ScAlN2 (C2/m), on the lattice of GaAlN2 | DFT (PBEsol) | electron effective mass m* 0.29 m_e
Zn4O3S (I-42m), -0.8% uniaxial strain along [110] | hybrid DFT (HSE06) | electron effective mass m* 0.21 m_e
spinel cadmium gallate (Fd-3m), at 4 GPa | DFT (PBEsol) | electron effective mass m* 0.20 m_e
Xe (xenon) (Im-3m) | DFT (LDA) | electron effective mass m* 0.34 m_e
PbTaNO2 (P4/mmm) | DFT (r2SCAN) (remark: doubtful) | electron effective mass m* 0.48 m_e
C18H12N4 (P-1), at 1 GPa | r2SCAN+D3(BJ) | electron effective mass m* 0.99 m_e
C11H7N (P21), +2.25% biaxial strain in the (001) plane | DFT (LDA) | electron effective mass m* 3.35 m_e
GeO2 (germanium dioxide) (Pbca) | DFT (LDA) | electron effective mass m* 0.23 m_e